Simulation summary

We ran r²SCAN on Bi6Ti6Zr (space group P6/mmm, hexagonal) and found that its number of 6p electrons per bismuth atom in filled states is 3.6 and its barycentre of the filled part of the Bi 6p band referenced to the Fermi energy is -3.69 eV. We ran r²SCAN on Sc3Ni2Zn4 (space group C2/m) and found that its number of 3d electrons per scandium atom in filled states is 2.1, its barycentre of the filled part of the Sc 3d band referenced to the Fermi energy is -1.81 eV, its number of 3d electrons per nickel atom in filled states is 8.9, its barycentre of the filled part of the Ni 3d band referenced to the Fermi energy is -1.84 eV, its number of 3d electrons per zinc atom in filled states is 9.9 and its barycentre of the filled part of the Zn 3d band referenced to the Fermi energy is -7.32 eV. We ran r²SCAN on CdLiPS4 (space group I-4, tetragonal) and found that its number of 4d electrons per cadmium atom in filled states is 10, its centre of gravity of the occupied Cd 4d states with respect to the top of the valence band is -7.65 eV, its number of 3p electrons per phosphorus atom in filled states is 2.8, its number of 3p electrons per sulfur atom in filled states is 4.8 and its centre of gravity of the occupied S 3p states with respect to the top of the valence band is -2.13 eV. When ScNiZnAl (space group F-43m) is calculated with r²SCAN, the number of 3d electrons per scandium atom in filled states is 2.2, the barycentre of the filled part of the Sc 3d band referenced to the Fermi energy is -2.11 eV, the number of 3d electrons per nickel atom in filled states is 8.9, the barycentre of the filled part of the Ni 3d band referenced to the Fermi energy is -1.79 eV, the number of 3d electrons per zinc atom in filled states is 9.9 and the barycentre of the filled part of the Zn 3d band referenced to the Fermi energy is -7.80 eV. We ran r²SCAN on In2HgCu2S5 (space group Cm, monoclinic) and found that its number of 3d electrons per copper atom in filled states is 9.7, its barycentre of the filled part of the Cu 3d band referenced to the Fermi energy is -1.85 eV, its number of 5d electrons per mercury atom in filled states is 9.9, its barycentre of the filled part of the Hg 5d band referenced to the Fermi energy is -7.45 eV, its number of 5s electrons per indium atom in filled states is 1.0 and its barycentre of the filled part of the In 5s band referenced to the Fermi energy is -7.40 eV. When Ag3Ru(NH3)6(CN)6·2H2O (space group P-1, triclinic) is calculated with r²SCAN+rVV10, the number of 2p electrons per oxygen atom in filled states is 5.0, the centre of gravity of the occupied O 2p states with respect to the top of the valence band is -4.77 eV, the number of 2p electrons per nitrogen atom in filled states is 4.0, the centre of gravity of the occupied N 2p states with respect to the top of the valence band is -5.01 eV, the number of 1s electrons per hydrogen atom in filled states is 0.4 and the centre of gravity of the occupied H 1s states with respect to the top of the valence band is -7.59 eV. When Rh2LaCa (space group Fm-3m, cubic) is calculated with r²SCAN, the number of 5d electrons per lanthanum atom in filled states is 2.3, the barycentre of the filled part of the La 5d band referenced to the Fermi energy is -2.41 eV, the number of 4f electrons per lanthanum atom in filled states is 0.2, the barycentre of the filled part of the La 4f band referenced to the Fermi energy is -1.76 eV, the number of 4d electrons per rhodium atom in filled states is 8.6 and the barycentre of the filled part of the Rh 4d band referenced to the Fermi energy is -2.00 eV. We ran r²SCAN on La11Ag9Au4 (space group Cmmm) and found that its number of 5d electrons per lanthanum atom in filled states is 2.3, its barycentre of the filled part of the La 5d band referenced to the Fermi energy is -1.93 eV, its number of 4f electrons per lanthanum atom in filled states is 0.2, its barycentre of the filled part of the La 4f band referenced to the Fermi energy is -1.88 eV, its number of 4d electrons per silver atom in filled states is 9.7 and its barycentre of the filled part of the Ag 4d band referenced to the Fermi energy is -4.88 eV. We ran r²SCAN on Ag4AsSe3 (space group Cc, monoclinic) and found that its number of 4d electrons per silver atom in filled states is 9.8, its barycentre of the filled part of the Ag 4d band referenced to the Fermi energy is -4.36 eV, its number of 4s electrons per arsenic atom in filled states is 1.8, its barycentre of the filled part of the As 4s band referenced to the Fermi energy is -10.80 eV, its number of 4p electrons per arsenic atom in filled states is 3.1 and its barycentre of the filled part of the As 4p band referenced to the Fermi energy is -3.76 eV. When LaRhCN (space group P4/nmm) is calculated with r²SCAN, the number of 5d electrons per lanthanum atom in filled states is 1.8, the barycentre of the filled part of the La 5d band referenced to the Fermi energy is -3.62 eV, the number of 4f electrons per lanthanum atom in filled states is 0.2, the barycentre of the filled part of the La 4f band referenced to the Fermi energy is -2.77 eV, the number of 4d electrons per rhodium atom in filled states is 8.1 and the barycentre of the filled part of the Rh 4d band referenced to the Fermi energy is -3.31 eV. When Al2Rh5As (space group Pbam, orthorhombic) is calculated with r²SCAN, the number of 4p electrons per arsenic atom in filled states is 3.3 and the barycentre of the filled part of the As 4p band referenced to the Fermi energy is -5.55 eV. When C4H10Cl4O2W (space group Cc, monoclinic) is calculated with r²SCAN+rVV10, the number of 5d electrons per tungsten atom in filled states is 3.9, the centre of gravity of the occupied W 5d states with respect to the top of the valence band is -3.43 eV, the number of 1s electrons per hydrogen atom in filled states is 0.6, the centre of gravity of the occupied H 1s states with respect to the top of the valence band is -6.39 eV, the number of 2p electrons per carbon atom in filled states is 2.8 and the centre of gravity of the occupied C 2p states with respect to the top of the valence band is -6.85 eV.